Calculated properties

- WO3 [Cc]: DFT-LDA (remark: doubtful: it includes the strain energy of another functional's geometry) ΔE_f -2.5 eV atom⁻¹; vs expt.: WO3 (monoclinic, P21/c): formation enthalpy -842.7 kJ/mol (298 K)
- YS2 [C2/m]: hybrid DFT (HSE06) ΔE_f -2.0 eV atom⁻¹
- monoclinic SnCu4SiTe6 [Cm, No. 8]: DFT (PBEsol) ΔE_f 0.0 eV atom⁻¹
- orthorhombic Ni8Pt4Fe3Mn [Pmm2, No. 25]: DFT (PBEsol) ΔE_f -0.1 eV atom⁻¹
- monoclinic ZnIrZr2 [P2_1/m, No. 11]: DFT-LDA (remark: doubtful: it includes the strain energy of another functional's geometry) ΔE_f -0.6 eV atom⁻¹
- MoPt2Cu [P4/mmm]: DFT (r2SCAN) ΔE_f -0.3 eV atom⁻¹
- orthorhombic Al4AgNiCo2 [Cmmm, No. 65]: DFT-LDA (remark: doubtful: it includes the strain energy of another functional's geometry) ΔE_f -0.5 eV atom⁻¹
- ilmenite-type magnesium metagermanate: DFT (PBEsol) ΔE_f -2.2 eV atom⁻¹; vs expt.: MgGeO3 (phase not stated): formation enthalpy -1208.3 kJ/mol (298 K)